Computed values

Formula; Symmetry; System; Functional; Result
Cu13Ni2Sb12; C2; -; GGA-PBE; "a-axis lattice constant 12.81 Å; b 7.404 Å; lattice parameter c 10.53 Å; β (conventional cell) 90.40 deg"
C4Si7Sn; P3m1; -; rev-vdW-DF2; "a-axis lattice constant 3.144 Å; lattice parameter c 19.68 Å; mass density 3.582 g/cm3; average nearest-neighbor distance 1.998 Å"
C4HfSi3; P3m1; at 20 GPa; r²SCAN; "a-axis lattice constant 3.085 Å; lattice parameter c 20.75 Å; mass density 6.035 g/cm3; average nearest-neighbor distance 1.882 Å; min. C–1NN distance 1.822 Å; maximum distance from C to its first-shell neighbors 2.112 Å"
Al2SnZr; Pmm2; under uniaxial strain of +2% in the [100] direction; GGA-PBE; "a-axis lattice constant 3.139 Å; b 5.060 Å; lattice parameter c 5.143 Å; mass density 5.365 g/cm3; maximum distance from Al to its first-shell neighbors 3.139 Å; average strain perpendicular to the loading direction -0.493 %"
wurtzite GeSi; P63mc; under uniaxial strain of -3% in the [11-20] direction; GGA-PBE; "a-axis lattice constant 3.933 Å; lattice parameter c 6.526 Å; mass density 3.901 g/cm3; average nearest-neighbor distance 2.391 Å; min. Si–1NN distance 2.391 Å; maximum distance from Si to its first-shell neighbors 2.430 Å"
GaIn5Se6; -; 2D sheet; GGA-PBE; "a-axis lattice constant 6.976 Å; average nearest-neighbor distance 2.616 Å; out-of-plane distance between the outermost atoms 5.282 Å; min. Se–1NN distance 2.511 Å; maximum distance from Se to its first-shell neighbors 2.688 Å"
Co4Mn3P4W; Pm; +2.25% (100) biaxial strain; GGA-PBE; "a-axis lattice constant 5.771 Å; b 3.584 Å; lattice parameter c 6.879 Å; mass density 8.267 g/cm3; average nearest-neighbor distance 2.293 Å; min. Co–1NN distance 2.174 Å"
AsB2Sb; R3m; under uniaxial strain of +2% in the [0001] direction; GGA-PBEsol; "a-axis lattice constant 3.529 Å; lattice parameter c 17.71 Å; mass density 5.695 g/cm3; average nearest-neighbor distance 2.129 Å; min. Sb–1NN distance 2.203 Å; maximum distance from Sb to its first-shell neighbors 2.302 Å"